First-principles data

Task: estimate the DFT-r2SCAN result for O_P in cubic GaAl3P4 (space group P-43m) (an ordered alloy) (remark: this charge state isn't settled).
Answer: Bader charge of the O atom (defect charge +1) -1.76 e and Bader charge of the O atom (defect charge -1) -1.80 e